First-principles data

Sc2BiS (R-3m, No. 166), (11-20) slab, 7.6 Å thick layer
functional: HISS
density of states within about 0.2 eV of the Fermi level: 0.404 states/eV per atom

IrPtGe4 (I41/amd, No. 141), (110) slab, 6.3 Å thick layer
functional: r2SCAN
density of states within about 0.2 eV of the Fermi level: 0.563 states/eV per atom

Pd6Cu5Ge (Cmmm, No. 65), (010) slab, 18.9 Å thick layer
functional: BEEF-vdW
remark: doubtful
density of states within about 0.2 eV of the Fermi level: 0.323 states/eV per atom

SrMg2InSn (I4mm, No. 107), (100) slab, 7.0 Å thick layer
functional: HSE06
density of states within about 0.2 eV of the Fermi level: 0.376 states/eV per atom

TiNbMo (P3m1, No. 156), (11-20) slab, 6.7 Å thick layer
functional: r2SCAN
density of states within about 0.2 eV of the Fermi level: 1.272 states/eV per atom

Sc6Au5Ga (Cmmm, No. 65), (010) slab, 14.3 Å thick layer
functional: PBEsol
remark: doubtful
density of states within about 0.2 eV of the Fermi level: 0.683 states/eV per atom

U2CrN3 (Immm, No. 71), (010) slab, 7.4 Å thick layer
functional: TM
remark: doubtful
density of states within about 0.2 eV of the Fermi level: 0.929 states/eV per atom
spin polarisation near the Fermi level: 75.46 %
largest spin moment on one atom: 2.820 μB

Cd5HgO6 (C2/m, No. 12), (010) slab, 15.0 Å thick layer
functional: optPBE-vdW
density of states within about 0.2 eV of the Fermi level: 0.165 states/eV per atom

Ti3FeRh2 (P4/mmm, No. 123)
functional: OFR2
density of states within about 0.2 eV of the Fermi level: 0.867 states/eV per atom

HfGe, (001)-oriented film, film thickness ~10 Å
functional: PBEsol
density of states within about 0.2 eV of the Fermi level: 0.338 states/eV per atom

Mg3Y3PtSi2 (P-62m), (10-10) surface, 12.4 Å film
functional: PBEsol
density of states within about 0.2 eV of the Fermi level: 0.478 states/eV per atom

LaBi3 (I4/mmm, No. 139), (100) slab, 9.4 Å thick layer
functional: LDA
density of states within about 0.2 eV of the Fermi level: 0.649 states/eV per atom

Ag3Cu2Al3 (P3m1)
functional: LDA
density of states within about 0.2 eV of the Fermi level: 0.317 states/eV per atom

SrMgIn3 (I-4m2, No. 119)
functional: r2SCAN
density of states within about 0.2 eV of the Fermi level: 0.244 states/eV per atom

Sc5Si2Te2, (001)-oriented film, thickness ≈ 11 Å, indices referred to the ordered cell, Ga substituted for the outermost Sc
functional: LDA
density of states within about 0.2 eV of the Fermi level: 0.762 states/eV per atom

Ag3GaAl2 (Pmmn), (010) surface, 13.1 Å film
functional: r2SCAN
density of states within about 0.2 eV of the Fermi level: 0.228 states/eV per atom